Crystal & Space group & System & Theory & Remark & Result \\
\hline
Re & P63/mmc & free-standing 2.95 nm thick (10-11) film, 28 atomic layers, both faces Re-terminated and cut 0.35 Å above the next layer, 300 K, current along [1-210] & PBEsol + non-self-consistent spin-orbit coupling on rescaled r2SCAN geometries & not checked against measurements & G$_{ball}$/W (ΔE$_F$ = -0.2 eV) 32.0 G₀/nm; G$_{ball}$/W (ΔE$_F$ = -0.1 eV) 30.3 G₀/nm; G$_{ball}$/W (ΔE$_F$ = +0.1 eV) 30.5 G₀/nm; G$_{ball}$/W (ΔE$_F$ = +0.2 eV) 30.4 G₀/nm \\
OsAl & Pm$\bar{3}$m & free-standing 3.15 nm thick (100) film, 21 atomic layers thick, Al-terminated top and bottom, current in the [011] direction at 300 K & RPBE on rescaled r2SCAN geometries & not checked against measurements & ballistic conductance divided by width (G$_b$/W) 46.7 G₀/nm; ballistic conductance per unit area 1.14 ×10¹⁵ S/m²; ballistic conductance per unit area relative to bulk 0.854; conductivity ratio σ/σ$_{bulk}$ assuming equal, constant relaxation times 0.814 \\
Al$_2$Sc & Fd$\bar{3}$m & free-standing 1.53 nm thick (111) film, atomic layers: 13, termination: Al on Sc (both faces), unrelaxed first interlayer spacing: 1.64 Å, temperature: 300 K, current direction: [10$\bar{1}$] & PBEsol on rescaled r2SCAN geometries & not checked against measurements & G$_{ball}$/W (ΔE$_F$ = -0.2 eV) 10.7 G₀/nm; G$_{ball}$/W (ΔE$_F$ = -0.1 eV) 9.18 G₀/nm; G$_{ball}$/W (ΔE$_F$ = +0.1 eV) 8.21 G₀/nm; G$_{ball}$/W (ΔE$_F$ = +0.2 eV) 6.72 G₀/nm \\
ScAl & Pm$\bar{3}$m & free-standing 0.51 nm thick (100) film, 3 atomic layers thick, Al-terminated top and bottom, current in the [011] direction at 300 K & RPBE on rescaled r2SCAN geometries & not checked against measurements & G$_{ball}$/W (ΔE$_F$ = -0.2 eV) 6.90 G₀/nm; G$_{ball}$/W (ΔE$_F$ = -0.1 eV) 6.19 G₀/nm; G$_{ball}$/W (ΔE$_F$ = +0.1 eV) 4.47 G₀/nm; G$_{ball}$/W (ΔE$_F$ = +0.2 eV) 3.79 G₀/nm \\